| formula | symmetry | system | theory | remark | result |
|---|---|---|---|---|---|
| monoclinic Ti3CN2 | No. 12 | Mn_Ti center (site 1 of 2), 1 in 15 | HSE06 | - | total magnetic moment per cell 3.366 Bohr magnetons; maximum local spin moment 3.132 Bohr magnetons |
| trigonal ordered Na0.5Li0.5AlS2(11-20) surface | No. 156 | 9.6 Å film | PET-MAD-S 1.6 (machine-learned potential) | - | surface energy γ 0.1 J/m² |
| Pt2Mo-type VNi2 | Immm | - | r2SCAN | doubtful: it includes the strain energy of another functional's geometry | formation energy from the elements -0.2 eV atom⁻¹ |
| cubic Si4GeC3 | No. 215 | - | PBE | doubtful | DOS within ~0.4 eV of EF 0.093 states/eV per atom |